WC run on ZrScInAl (I4/mmm, tetragonal) (remark: doubtful: it includes the strain energy of another functional's geometry) finished: ΔEf = -0.44 eV/atom
SevenNet-0 (machine-learned potential) run on Sr3SnO4 (Amm2) finished: ΔEf = -2.37 eV/atom
GGA-PBEsol run on Na2SrGeI6 (R3) finished: ΔEf = -1.26 eV/atom
GGA-PBEsol run on Ca2SbPtN2 (Pmmm, orthorhombic) finished: ΔEf = -0.52 eV/atom
LDA run on Sr2ZnTe2F2 (P-4m2, tetragonal) (remark: doubtful: it includes the strain energy of another functional's geometry) finished: ΔEf = -2.38 eV/atom
optPBE-vdW run on ZrSn3S6Te2 (P3m1, trigonal) finished: ΔEf = -0.63 eV/atom
LDA run on Mo4C2SiGe (P-6m2, hexagonal) finished: ΔEf = -0.19 eV/atom
GGA-PBEsol run on TaWMo2N4 (P-3m1, trigonal) finished: ΔEf = -0.65 eV/atom
GGA-PBEsol run on ordered Cs0.5K0.5Br (R-3m, rhombohedral) finished: ΔEf = -1.87 eV/atom
r2SCAN+D3(BJ) run on Na2InSbI6 (R3, rhombohedral) finished: ΔEf = -1.04 eV/atom
LAK run on B2 VRu finished: ΔEf = -0.33 eV/atom
optPBE-vdW run on stannite-type Ag2ZnGeS4 finished: ΔEf = -0.45 eV/atom; vs experiment: Ag2ZnGeS4 (phase not stated): formation enthalpy -449.2 kJ/mol (298 K)
LDA run on Ti3ZnN (P63/mmc) finished: ΔEf = -1.00 eV/atom
optB88-vdW run on InGaBSb3 (Imm2, orthorhombic) (remark: doubtful: it includes the strain energy of another functional's geometry) finished: ΔEf = 0.24 eV/atom
r2SCAN+SOC run on Ti2SiN (P6_3/mmc, hexagonal) finished: ΔEf = -1.32 eV/atom
PET-MAD-S 1.6 (machine-learned potential) run on NbW2C (Cmcm, orthorhombic) finished: ΔEf = 0.04 eV/atom
RPA@r2SCAN run on Ti2VB6 (P6/mmm, hexagonal) finished: ΔEf = -0.93 eV/atom
r²SCAN run on ScCuSe2 (Pnma, orthorhombic) finished: ΔEf = -1.29 eV/atom
PET-OMAD-S (machine-learned potential) run on CSi5 (P3m1, trigonal) finished: ΔEf = 0.24 eV/atom
PET-OMat-S (machine-learned potential) run on BaLa2Ag3 (P4/mmm, tetragonal) finished: ΔEf = -0.25 eV/atom
r2SCAN+D3(BJ) run on LiSO3F (C2/m, monoclinic) finished: ΔEf = -1.97 eV/atom
TM run on Cs2Al2As2S (C2/m) finished: ΔEf = -0.82 eV/atom
HSE run on SrSiO3 (Pm-3m) finished: ΔEf = -2.82 eV/atom; vs experiment: SrSiO3 (C2/c): formation enthalpy -1633.9 kJ/mol (298 K)
OFR2 run on CaAuAg (Imm2) finished: ΔEf = -0.51 eV/atom